{"compound": "SnCr2NiO6", "space_group": "#146", "method": "TASK", "remark": "doubtful", "mh* (harmonic average over directions) [mₑ]": 5.258}
{"compound": "Cs2H2SSe", "space_group": "#6", "method": "PBEsol", "remark": "doubtful", "mh* (harmonic average over directions) [mₑ]": 0.987}
{"compound": "Li3NaRb2Cs2S4", "space_group": "#42", "method": "PBEsol", "mh* (harmonic average over directions) [mₑ]": 1.144, "shear modulus (VRH average) [GPa]": 13.58, "Hill Young's modulus EH [GPa]": 34.17, "VRH Poisson's ratio": 0.258, "longitudinal sound velocity vl (polycrystalline) [km/s]": 3.526}
{"compound": "AlInS3", "space_group": "#12", "method": "rVV10", "remark": "doubtful", "mh* (harmonic average over directions) [mₑ]": 1.581}
{"compound": "Al2IClBr4", "space_group": "#1", "method": "TASK", "remark": "doubtful", "mh* (harmonic average over directions) [mₑ]": 1.426}
{"compound": "TaSr2NO3", "space_group": "#63", "method": "PBEsol", "remark": "doubtful", "mh* (harmonic average over directions) [mₑ]": 0.436}
{"compound": "NaK2H3F6", "space_group": "#12", "method": "PBEsol", "remark": "doubtful", "mh* (harmonic average over directions) [mₑ]": 6.327}
{"compound": "AlIn3ScN5", "space_group": "#160", "method": "rev-vdW-DF2", "mh* (harmonic average over directions) [mₑ]": 0.495}
{"compound": "Ca3BSbO3", "space_group": "P63/mmc", "method": "SCAN+rVV10", "mh* (harmonic average over directions) [mₑ]": 0.650}
{"compound": "Mn2LiNaCs2Te4", "space_group": "#21", "method": "r²SCAN+rVV10", "remark": "not the ground state", "mh* (harmonic average over directions) [mₑ]": 0.539, "maximum site-projected spin moment [μ_B]": 4.590, "E_mix (ref. CsLiMnTe2 and CsNaMnTe2, both I-4m2) [meV atom⁻¹]": -2.949}
{"compound": "GaAlNi4Zr4Sb2", "space_group": "#82", "method": "r²SCAN", "remark": "doubtful", "mh* (harmonic average over directions) [mₑ]": 1.383}
{"compound": "InBAl3N5", "space_group": "#160", "method": "LDA", "mh* (harmonic average over directions) [mₑ]": 0.706}
{"compound": "Sc3LuS3O4", "space_group": "#38", "method": "optB86b-vdW", "mh* (harmonic average over directions) [mₑ]": 0.700}
{"compound": "AlCd2NO2", "space_group": "#36", "method": "MS1", "remark": "doubtful", "mh* (harmonic average over directions) [mₑ]": 2.504}
{"compound": "GaInZnTe2S2", "space_group": "#1", "method": "SOGGA", "mh* (harmonic average over directions) [mₑ]": 0.218, "E_mix (ref. ZnInGaTe4 and ZnInGaS4, both I-4) [meV atom⁻¹]": 20.97}
{"compound": "P2SSe2", "space_group": "#12", "method": "r²SCAN+D3(BJ)", "mh* (harmonic average over directions) [mₑ]": 0.289}
{"compound": "LaYSc2Ge2O10", "space_group": "C2", "method": "PBEsol", "mh* (harmonic average over directions) [mₑ]": 1.067, "maximum phonon frequency at Γ (simulation cell) [cm⁻¹]": 784.5}
{"compound": "BiSbNb2O8", "space_group": "#8", "method": "r²SCAN", "remark": "doubtful", "mh* (harmonic average over directions) [mₑ]": 2.824}
{"compound": "KRb3BeP2", "space_group": "R3m", "method": "PBEsol", "mh* (harmonic average over directions) [mₑ]": 2.002, "shear modulus (VRH average) [GPa]": 8.12, "Hill Young's modulus EH [GPa]": 21.05, "maximum phonon frequency at Γ (simulation cell) [cm⁻¹]": 850.0, "E_mix (ref. Rb4BeP2 and K4BeP2, both R-3m) [meV atom⁻¹]": 5.505, "VRH Poisson's ratio": 0.296}
{"compound": "tribarium tungstate (Ba3WO6)", "space_group": "#12", "method": "r²SCAN+D3(BJ)-ATM", "mh* (harmonic average over directions) [mₑ]": 1.879}
{"compound": "Cu2Cs2SSe", "space_group": "#38", "method": "r²SCAN", "remark": "doubtful", "mh* (harmonic average over directions) [mₑ]": 0.595}
{"compound": "Bi2AgCuO4", "space_group": "#12", "method": "r²SCAN", "remark": "doubtful", "mh* (harmonic average over directions) [mₑ]": 2.486}
{"compound": "Mg4K2Cs2SbP3", "space_group": "#107", "method": "r²SCAN", "mh* (harmonic average over directions) [mₑ]": 0.710}
{"compound": "ScGaAl2N4", "space_group": "Cm", "method": "PBEsol", "mh* (harmonic average over directions) [mₑ]": 2.311, "shear modulus (VRH average) [GPa]": 78.79, "Hill Young's modulus EH [GPa]": 206.1, "VRH Poisson's ratio": 0.308, "longitudinal sound velocity vl (polycrystalline) [km/s]": 8.407}